First-principles data

the reaction SiH3Cl* → SiH3* + Cl* on Ni/Si-terminated NiSi(111) precovered with 2.6 PF3 per nm², 1.16 nm² cell
functional: RPBE//rev-vdW-DF2
Ea of the reverse step, with the products adsorbed apart as the reference: 2.05 eV

reaction SiH4* + Cl* → SiH3* + HCl* on Si-terminated IrSi(011) (axes b < a < c) precovered with 8.9 Cl per nm², slab cell with a surface area of 1.57 nm²
functional: r²SCAN+rVV10//rev-vdW-DF2
remark: the same calculation in rev-vdW-DF2 missed its lab check on clean surfaces' barriers; DFT didn't follow the whole path
Ea of the reverse step, with the products adsorbed apart as the reference: 1.57 eV
transition-state destabilization relative to the clean surface, both energies referenced to the gas (positive = less stable): 0.43 eV

SiH3CH3(ads) → SiH2CH3(ads) + H(ads) on Si-terminated TaSi2(10-12), N(CH3)2-precovered at 3.9 nm⁻², slab cell with a surface area of 1.53 nm²
functional: r²SCAN+rVV10//rev-vdW-DF2
remark: the same calculation in rev-vdW-DF2 missed its lab check on clean surfaces' barriers; the surface itself rearranges; the layer rearranges into a higher form than its reference, and a lower one may exist; getting through the layer probably has a higher barrier; the top lies below the separated reactants or products
Ea of the reverse step, with the products adsorbed apart as the reference: 1.01 eV
transition-state energy relative to the gas-phase reactant: -0.34 eV
transition-state destabilization relative to the clean surface, both energies referenced to the gas (positive = less stable): 0.50 eV

surface step SiH4* + F* → SiH3* + HF* on the Si-terminated (111) surface of C54 TiSi2 with 15.4 pre-adsorbed F per nm², slab cell with a surface area of 1.36 nm²
functional: rev-vdW-DF2
remark: this method missed its lab check on clean surfaces' barriers; the surface itself rearranges; the layer rearranges into a lower form than its reference; the layer has a lower arrangement that the search missed; may include a further rebuilding of the surface; the products may have a lower form, or attract; a lower path may have been missed
Ea of the reverse step, with the products adsorbed apart as the reference: 0.00 eV

CH3CH2I(ads) → CH3CHI(ads) + H(ads) on Mo(110) at a F precoverage of 10.7 nm⁻², slab cell with a surface area of 1.12 nm²
functional: optB88-vdW//rev-vdW-DF2
remark: the same calculation in rev-vdW-DF2 missed its lab check on clean surfaces' barriers; the layer rearranges into a higher form than its reference, and a lower one may exist; an adsorbed state may be short-lived; the layer has a lower arrangement that the search missed
Ea of the reverse step, with the products adsorbed apart as the reference: 1.07 eV

SiH3SiH2* → SiH3* + SiH2* on Cl-precovered, Si-terminated Mo3Si(110) (4.4 Cl/nm²), slab cell with a surface area of 1.35 nm²
functional: RPBE//rev-vdW-DF2
Ea of the reverse step, with the products adsorbed apart as the reference: 0.78 eV
transition-state destabilization relative to the clean surface, both energies referenced to the gas (positive = less stable): -0.09 eV

the reaction HCOOH* → HCO* + OH* on Ru(0001) precovered with 5.9 CO per nm², 1.02 nm² cell
functional: rev-vdW-DF2
remark: this method missed its lab check on clean surfaces' barriers; an adsorbed state may be short-lived
Ea of the reverse step, with the products adsorbed apart as the reference: 0.92 eV

the reaction SiH2I2* → SiH2I* + I* on Ni-terminated δ-Ni2Si(100) (axes b < a < c) precovered with 2.9 CH2CHCH2 per nm², 1.05 nm² cell
functional: rev-vdW-DF2
remark: this method missed its lab check on clean surfaces' barriers; the layer rearranges into a higher form than its reference, and a lower one may exist; the barrier may be too high, as the path starts above the reactants' lowest state; the saddle has no imaginary mode on a rigid slab; the barrier may be too low, as DFT didn't follow the whole path
Ea of the reverse step, with the products adsorbed apart as the reference: 1.50 eV